Calculated properties

Formula, Symmetry, System, Functional, Remark, Computed bandgap energy [eV]
CaMgAu2, -, "(10-10) film, about 9 Å thick (on the ordered crystal's own axes)", HSEsol, -, 0.0
SrSnSe2, Cm, -, HSE06, -, 0.8
potassium technetium chloride (KTcCl6), R-3m, -, r²SCAN, -, 0.0
InTeS2, R-3m, "(11-20) facet, 5.7-Å-thick slab", HSE06, -, 0.0
VCsSSe2, P-1, "(100) facet, 10.9-Å-thick slab", PBEsol+DMFT, -, 0.0
Nb2PtAl3 intermetallic, P63/mmc, "(10-10) facet, 9.0-Å-thick slab", HSE06, -, 0.0
scandium tin germanide (ScSn2Ge), Cmcm, -, HSE06, -, 0.0
BiAl2SbO8, Cmmm, -, HSE06, -, 2.1
calcium tin oxide (Ca6Sn2O), P-3m1, -, HISS, -, 0.5
ordered In0.8Al0.2N, I-4m2, "(100) facet, 3.4-Å-thick slab", HSE12, "doubtful: the cells may differ in a second way, such as a distortion that only some of them made, so their differences needn't come from the stated change", 2.3
niobium palladium silicide (NbPdSi), Pnma, "(010) facet, 3.7-Å-thick slab", HSE06, -, 0.0
ZnInSn intermetallic, F-43m, -, HSE06, -, 0.0
SmVO3, Pnma, -, PBEsol+DMFT, 4f levels left out, 0.0
silver mercury aluminum selenide (AgHg2AlSe4), I-42m, -, r2SCAN+SOC, -, 0.4
Ru5NiIr5Co, Imm2, -, r²SCAN, -, 0.0
Zn3CdSe2Te2, R3m, "(11-20) facet, 8.4-Å-thick slab", HSE06, -, 2.5